{"formula": "YBr2F", "sg": "P63/mmc", "case": "Se on Br's site", "xc": "r²SCAN+rVV10", "defect Huang-Rhys factor S": 39.9, "room-temperature linewidth of the acceptor emission band [eV]": 0.56}
{"formula": "Sr4N2ICl", "sg": "R-3m", "case": "C on N's site", "xc": "the study of a defect (r²SCAN+rVV10, along one configuration coordinate)", "defect Huang-Rhys factor S": 19.8}